Calculated properties

hybrid DFT (HSE06) gives an N dangling bond (backed by three Al) with S in place of the N near the interface of Al2O3 on Al0.25Ga0.75N(0001) (1.3 Å into the Al0.25Ga0.75N from interface 2, the N face, (000-1), of Al0.25Ga0.75N against Al2O3) (remark: one site in one model; not checked against measurements) a passivation reaction energy (negative if exothermic) exchanging atoms with orthorhombic S8 and N2 molecules (Fermi level at mid-gap of Al0.25Ga0.75N) of -1.20 eV.